DFT results

| Formula | System | Functional | Result |
|---|---|---|---|
| 2×1 reconstructed Si₀.₅Ge₀.₅(100) surface, each dimer atom bearing one H, with O added at a density of 0.8 per square nanometre | recoil ejection of SiH from the surface, kick along the outward normal to the group SiH as a whole, which has 1 Si-Si, 1 Si-Ge and 1 Si-O bonds to the surface and whose Si lies 1.38 Å below the highest atom, 1.22 nm² cell at 0 K, one trajectory after a recoil of 11.85 eV | r²SCAN molecular dynamics | rise of the SiH (at 74.5 fs) 3.52 Å |
| (0001)-oriented 4H-SiC surface bearing one H per top Si atom | recoil ejection of SiH from the surface, kick 50° from the outward normal at a random open azimuth to the group SiH as a whole, which has 3 Si-C bonds to the surface and whose Si lies 1.49 Å below the highest atom, 0.98 nm² cell at 0 K, one trajectory after a recoil of 14.91 eV | r²SCAN molecular dynamics | rise of the SiH (at 105.82 fs) 3.51 Å; rise of the SiH (at 150.53 fs) 4.01 Å; rise of the SiH (at 213.66 fs) 4.51 Å |